We ran RPBE on H at the asymmetric 82° grain boundary (-1 3 -2)/(-1 0 1) in C54 TiSi2 (lowest arrangement found, 4.97 solute atoms per nm², with a the shortest axis and c the longest) (remark: not checked against measurements) and found that its segregation energy from its most stable site in bulk TiSi2 (negative if bound) (mean per solute atom) is -0.35 eV.